{"formula": "Al₃Zn", "sg": "P6̄m2", "xc": "SCAN", "formation energy [eV/atom]": 0.0}